First-principles data

Calculations on Ho-substituted polar orthorhombic ZrO2 with Ho on 6.25% of cation sites and 1.56% of the O sites vacant to compensate it (stress-free, one quasi-random Zr30Ho2O63 cell, single domain, axis 1 the long one and 3 along the polarization as counted from fluorite) with GGA-PBEsol (remark: not checked against measurements) yield a 33 component of the piezoelectric stress tensor e of -1.40 C m⁻², a 31 component of the piezoelectric stress tensor e of -1.15 C m⁻², a 32 component of the piezoelectric stress tensor e of -1.66 C m⁻², a 15 component of the piezoelectric stress tensor e of -0.18 C m⁻² and a 24 component of the piezoelectric stress tensor e of 0.76 C m⁻².

Calculations on polar orthorhombic (Pca21) Hf0.5Zr0.5O2 with Tb on 18.8% of the cation sites and compensating vacancies on 4.69% of the O sites (stress-free, one quasi-random Hf13Zr13Tb6O61 cell, single domain, axis 1 the long one and 3 along the polarization as counted from fluorite) with HSE (remark: not checked against measurements; the polar phase is strongly distorted; a more distorted form of the stress-free polar phase is lower) yield a 33 component of the piezoelectric stress tensor e of -0.32 C m⁻², a 31 component of the piezoelectric stress tensor e of -0.08 C m⁻², a 32 component of the piezoelectric stress tensor e of -0.42 C m⁻², a 15 component of the piezoelectric stress tensor e of 0.01 C m⁻² and a 24 component of the piezoelectric stress tensor e of 0.53 C m⁻².